DFT results

Calculations on a neutral Sb-on-Ge antisite in Au4GeSb3 in Pm-3m (32-atom cell, from the pure elements) with PBEsol yield a formation energy of -0.4 eV.

With N12-SX, we obtain for a (010) slab of CdZn3S3Se in Cm, No. 8 (3.9 Å film) a computed smallest direct gap of 3.909 eV.

Calculations on neutral Ir_Si in IrPdSi in F-43m, No. 216 (48-atom cell) with PBEsol yield a density of states within about 0.4 eV of the Fermi level of 0.421 states/eV per atom.

With SG4, we obtain for the (100) surface of BaSrSi in Pnma (4.2 Å film) (remark: doubtful: it includes the strain energy of another functional's geometry) a surface energy of 0.5 J/m².

With PBEsol, we obtain for V substituting for Ti in Ti3N in R-3c (1 in 24) a density of states within about 0.4 eV of the Fermi level of 0.792 states/eV per atom.

Calculations on neutral Sc_Y (site 1 of 2) in Y3Sc2InN6 in P-3m1, No. 164 (36-atom cell) with SOGGA yield a computed widest gap near the Fermi level of 0.377 eV and a computed gap between filled and empty levels of 0.377 eV.

With r2SCAN+rVV10, we obtain for neutral Vac_B in VB2F8 in C2/m, No. 12 (33-atom cell) a net spin moment of the cell of 6 μB and a largest spin moment on one atom of 2.264 μB.

With vdW-DF-C09, we obtain for a (11-20) slab of SrAg2Te2 in P-3m1, No. 164 (13.9 Å film) an electron affinity of 3.1 eV.

With PBEsol, we obtain for a (110) slab of HfPdCuGa in F-43m, No. 216 (6.6 Å film) a surface energy of 1.8 J/m².

Calculations on As substituting for Te (6-fold site) in Rb2SnTe5 in Fmmm (1 in 20) with r²SCAN yield a net spin moment of the cell of 1 μB and a largest spin moment on one atom of 0.335 μB.

Calculations on Si substituting for C in Lu3TlC in Pm-3m (1 in 8) with r²SCAN (remark: doubtful) yield a density of states within about 0.4 eV of the Fermi level of 0.200 states/eV per atom.

With mBEEF, we obtain for MgScS2 in R-3m, No. 166 a density of states within about 0.2 eV of the Fermi level of 0.432 states/eV per atom and a mean Fermi velocity of 4.502 10⁵ m/s.

Calculations on a two-dimensional crystal of NbSe2IBr in P-1, No. 2 (2 layers) with r2SCAN+D3(BJ) yield an ionization energy of 5.4 eV.

Calculations on a neutral C vacancy in TiFe3C in Pm-3m (35-atom cell) with HSE12s yield a density of states within about 0.4 eV of the Fermi level of 0.227 states/eV per atom.

Calculations on a (10-10) slab of Ru2RhAl3 in P-3m1, No. 164 (14.6 Å film) with HSE06 (remark: doubtful: it includes the strain energy of another functional's geometry) yield a surface energy of 2.9 J/m².

Calculations on Ag substituting for Pd in δ-Pd2Al3 in P-3m1 (8.33% Ag) with HSE06 yield a density of states within about 0.4 eV of the Fermi level of 0.197 states/eV per atom.